In3Al3NP5 (P3m1)
functional: optB86b-vdW
remark: doubtful: it includes the strain energy of another functional's geometry
E_f: -0.32 eV per atom